According to r2SCAN meta-GGA, TaNbO5 (space group Cc) (at 300 K) has an a-axis lattice thermal conductivity of 3.5 W m-1 K-1, a κ_lat (b axis) of 2.6 W m-1 K-1 and a κph ∥ c of 2.2 W m-1 K-1.

At the r2SCAN meta-GGA level, CaSc2O4 (space group Cmcm) (at 300 K) shows a phonon thermal conductivity of 11 W m-1 K-1, a kL (no isotope scattering) of 11 W m-1 K-1, a lattice thermal conductivity including grain-boundary scattering (100 nm grains) of 7.7 W m-1 K-1, a phonon thermal diffusivity of 4.0 mm²/s, a constant-volume heat capacity of 2.74 MJ/(m³ K) and a heat-capacity-weighted mean anharmonic linewidth relative to frequency (%) of 1.6.

At the r2SCAN+U level, Ba3Fe2TeO9 (space group P6_3mc) (at 600 K) shows a phonon thermal conductivity of 1.5 W m-1 K-1, a kL (no isotope scattering) of 1.6 W m-1 K-1, a lattice thermal conductivity including grain-boundary scattering (100 nm grains) of 1.4 W m-1 K-1, a phonon thermal diffusivity of 0.55 mm²/s, a constant-volume heat capacity of 2.84 MJ/(m³ K) and a heat-capacity-weighted mean anharmonic linewidth relative to frequency (%) of 5.4.

At the r2SCAN meta-GGA level, LiLa2NbO6 (space group P21/c) (at 300 K) shows a phonon thermal conductivity of 2.0 W m-1 K-1, a kL (no isotope scattering) of 2.0 W m-1 K-1, a lattice thermal conductivity including grain-boundary scattering (100 nm grains) of 1.7 W m-1 K-1, a phonon thermal diffusivity of 0.77 mm²/s, a constant-volume heat capacity of 2.60 MJ/(m³ K) and a heat-capacity-weighted mean anharmonic linewidth relative to frequency (%) of 5.4.

According to r2SCAN+rVV10, ordered W0.5Mo0.5Se1.5S0.5 (space group P3m1) (at 600 K) has an a-axis lattice thermal conductivity of 33 W m-1 K-1, a κ_lat (b axis) of 33 W m-1 K-1 and a κph ∥ c of 0.66 W m-1 K-1.

According to r2SCAN+rVV10, IrSb3S6 (space group P21/m) (at 600 K) has a κ_lat (b axis) of 2.8 W m-1 K-1.

At the r2SCAN+rVV10 level, KEu2I5 (space group P2_1/c) (at 300 K) shows a phonon thermal conductivity of 0.38 W m-1 K-1, a kL (no isotope scattering) of 0.38 W m-1 K-1, a lattice thermal conductivity including grain-boundary scattering (100 nm grains) of 0.34 W m-1 K-1, a phonon thermal diffusivity of 0.35 mm²/s, a constant-volume heat capacity of 1.06 MJ/(m³ K) and a heat-capacity-weighted mean anharmonic linewidth relative to frequency (%) of 5.9.

According to r2SCAN+U, CrSbO5 (space group C2/c) (at 600 K) has a phonon thermal conductivity of 4.3 W m-1 K-1, a kL (no isotope scattering) of 4.3 W m-1 K-1, a lattice thermal conductivity including grain-boundary scattering (100 nm grains) of 3.4 W m-1 K-1, a phonon thermal diffusivity of 1.6 mm²/s, a constant-volume heat capacity of 2.71 MJ/(m³ K) and a heat-capacity-weighted mean anharmonic linewidth relative to frequency (%) of 4.0.

At the r2SCAN meta-GGA level, YBiO4 (space group C2/c) (at 300 K) shows an a-axis lattice thermal conductivity of 4.9 W m-1 K-1, a κ_lat (b axis) of 3.2 W m-1 K-1 and a κph ∥ c of 4.5 W m-1 K-1.

According to r2SCAN meta-GGA, Ca2ZnSnO5 (space group Cmc2_1) (at 600 K) has a phonon thermal conductivity of 2.3 W m-1 K-1, a kL (no isotope scattering) of 2.3 W m-1 K-1, a lattice thermal conductivity including grain-boundary scattering (100 nm grains) of 2.1 W m-1 K-1, a phonon thermal diffusivity of 0.73 mm²/s, a constant-volume heat capacity of 3.09 MJ/(m³ K) and a heat-capacity-weighted mean anharmonic linewidth relative to frequency (%) of 5.6.

According to r2SCAN+rVV10, K2LiInAs2 (space group Cmce) (at 300 K) has a phonon thermal conductivity of 2.0 W m-1 K-1, a kL (no isotope scattering) of 2.0 W m-1 K-1, a lattice thermal conductivity including grain-boundary scattering (100 nm grains) of 1.4 W m-1 K-1, a phonon thermal diffusivity of 1.3 mm²/s, a constant-volume heat capacity of 1.50 MJ/(m³ K) and a heat-capacity-weighted mean anharmonic linewidth relative to frequency (%) of 1.6.

According to r2SCAN meta-GGA, Sc2VO4(AsO4) (space group I-4m2) (at 300 K) has an a-axis lattice thermal conductivity of 4.5 W m-1 K-1, a κ_lat (b axis) of 4.5 W m-1 K-1 and a κph ∥ c of 4.0 W m-1 K-1.